B3LYP-D4/C-PCM with 12 explicit outer waters gives Pb(C2O4)2(H2O)²⁻ (aq) (square pyramidal, singlet, ligand bound by 4 carboxyl O; ligand, in any protonation state: oxalate) a mean bond length from Pb to the ligand's carboxyl O of 2.510 Å, a mean bond length from Pb to water of 2.647 Å, a number of hydrogen bonds donated to the outer waters of 2 and a number of hydrogen bonds accepted from the outer waters of 9.